First-principles data

compound & system & functional & remark & result \\
\hline
dissociation step *CCHC(CHC)CHC → *CCHCCHC + *CHC on the (111) facet of Ni & - & r2SCAN+rVV10//rev-vdW-DF2 & not checked against measurements & reaction energy (each species adsorbed separately) 0.22 eV \\
(-111) surface of monoclinic ZrO2, bare at first, then loaded with 10.5 HBr per nm² & reaction HBr(g) → HBr(surface, split or whole), surface unit cell of 1.33 nm² & RPBE//r2SCAN+rVV10 & not checked against measurements; a rebuilt layer, which a real surface needn't reach & mean reaction energy (from zero up to this coverage) -0.42 eV; mean reaction energy (from 6.8 per nm² up to this coverage) -0.21 eV \\
a free-standing (100) film of 6 cation layers cut from polar orthorhombic (Pca21) Hf0.5Zr0.5O2 & polar axis c, Hf and Zr in alternate planes, with 2 × (O added as a peroxide) on each face per 26 Å² cell & r2SCAN+rVV10 & not checked against measurements & mean bond length of peroxide O bound to 2 cations (at the polarization's negative face) 2.14 Å; mean Bader charge of peroxide O bound to 2 cations (at the polarization's negative face) -0.69 e \\
aqueous-phase oxidation by peroxyacetic acid of the Si-Si bond in silicon modeled as a SiHF2-SiH3 cluster & 3 additional explicit water molecules, 1 M etchant, stepwise oxidation & PBE0-D3(BJ)/SMD//B3LYP-D4 & this method missed its lab check; the change with temperature is unreliable & log10 of the Eyring rate per bond in s⁻¹ (80 °C, 1 mol/L of etchant) 5.0 \\
Ga diffusion along the Σ5 (310)[001] symmetric tilt grain boundary in fcc Au & - & DFT (r2SCAN) & this method missed its lab check & activation energy including any defect formation (along [001]) 0.54 eV; activation energy including any defect formation (along [1-30]) 0.68 eV; activation energy in the easiest direction minus the bulk's -0.09 eV; activation energy in the easiest direction minus the bulk's, plus the segregation energy -0.65 eV \\
pyridine adsorbed on bare monoclinic HfO2(-111) & 0.76 intact molecules per nm² & RPA+rSE@PBEsol//r2SCAN+rVV10 & not checked against measurements & adsorption energy (negative if bound) -1.55 eV \\
SiBrCH3 on W(110) & - & optB88-vdW//rev-vdW-DF2 & the same calculation in rev-vdW-DF2 missed its lab check; some starts fell apart, so it may be short-lived & formation energy (against CH4(g), SiH4(g), HBr(g) and H2(g)) 0.39 eV \\
a-In-Ga-O (cation ratio In:Ga = 1:1) & O atom (bonded to 3 Ga; 2.64 Å from the defect) at an O vacancy (charge +2; the missing O was bonded to 1 In and 2 Ga; nearest metals Ga at 1.8 Å, In at 2.3 Å, Ga at 2.7 Å, Ga at 2.8 Å and In at 3.2 Å) & LAK on r2SCAN geometries & such values missed their lab check; a learned potential made the glass; includes a lasting rearrangement of the glass & quadrupole coupling C_Q of ¹⁷O 5.24 MHz \\